Computed values

compound, space group, system, method, result
alpha-cristobalite GeO2, "P4_12_12, No. 92", "point defect Co(Ge), on 1 of 8 sublattice sites", r²SCAN, cell parameter a 5.027 angstrom; lattice constant c 7.097 angstrom; average distance from the dopant site to its 4 nearest neighbors 1.779 angstrom
intermetallic Ba3Sc2Bi4, "C2/m, No. 12", -, r²SCAN, cell parameter a 15.81 angstrom; unit-cell parameter b 4.952 angstrom; lattice constant c 10.80 angstrom; D_calc 6.215 g/cm³; average nearest-neighbor distance 3.078 angstrom; angle β between the conventional lattice vectors a and c 122.4 deg
HNiOCl, Cm, "Au substituting for Ni, 1 in 9", GGA-PBEsol, cell parameter a 5.681 angstrom; unit-cell parameter b 3.308 angstrom; lattice constant c 5.843 angstrom; average distance from the dopant site to its 3 nearest neighbors 2.284 angstrom; relative change in mean atomic volume 3.305 %
intermetallic Nb3Ir4Zn, "P4/mmm, No. 123", -, r²SCAN, cell parameter a 2.884 angstrom; lattice constant c 14.72 angstrom